Q: What does r2SCAN+rVV10 give for a (11-1)-oriented surface of monoclinic Au1 N5 O14 (space group P21/c, no. 14)?
A: The ionization energy is 8.20 eV.

Q: What does r²SCAN give for LiCu2O2 (space group Pnma)?
A: The theoretical min. direct gap is 1.02 eV.

Q: What does r2SCAN+U give for tavorite-type LiCr(PO4)F?
A: The formation energy from the elements is -2.67 eV atom⁻¹.

Task: estimate the r²SCAN result for monoclinic Ge2 Pd7 Tl1 (space group C2/m, no. 12).
Answer: theoretical energy band gap 0.00 eV

Q: What does r2SCAN with spin-orbit coupling give for trigonal Sb2 Sn2 Te5 (space group P-3m1, no. 164)?
A: The signed inversion gap at the r2SCAN level (positive if normal, negative if inverted) is -0.32 eV.

Q: What does r²SCAN give for interstitial Li in MnNi7 (space group Fm-3m)?
A: The binding energy of a single interstitial Li atom is -3.18 eV, the voltage for inserting one lithium atom is -3.18 V, the ΔV on adding one Li atom is 12.0 Å^3 and the ΔM_tot of the cell on adding one Li atom is 0.47 μ_B.

Task: estimate the r²SCAN result for Sr2FeO3 (space group Immm).
Answer: site magnetic moment (max.) 3.30 μ_B, magnetization 0.00 T and lowest energy among non-FM spin configurations, referenced to FM -120 meV per magnetic atom
When Sr2FeO3 (phase not stated) is measured, the ordered moment is 3.1 μB (for Fe).

Q: What does r2SCAN+rVV10 give for a (51-1)-oriented surface of monoclinic Ga15 Ge4 Pt1 Sb8 Te4 (space group Cm, no. 8)?
A: The surface formation energy is 0.72 J/m^2.

Task: estimate the r²SCAN result for an isolated Sn solute atom in trigonal C3 Ti1 Zr2 (space group P-3m1, no. 164).
Answer: solution enthalpy ΔH_sol of tin 3.68 eV, Sn solution enthalpy at saturation 3.68 eV and Sn impurity relaxation volume Ω_rel 6.5 Å^3

Task: estimate the r²SCAN result for a neutral Co vacancy in ThMn2Co3 (space group P6/mmm).
Answer: total magnetic moment change ΔM upon vacancy formation -1.25 μ_B

Task: estimate the r²SCAN result for trigonal Al5 Cu4 Zn1 (space group P-3m1, no. 164).
Answer: theoretical density 5.22 g/cm³, signed distance to the hull of all other phases (positive above) 19 meV per atom, atomisation energy per atom 3.70 eV atom⁻¹ and density of states at the Fermi level 0.25 per eV per atom

Task: estimate the r2SCAN+rVV10 result for wurtzite-stannite Li2CdGeS4.
Answer: theoretical min. direct gap 2.84 eV
As measured, it has a band gap of 3.1 eV.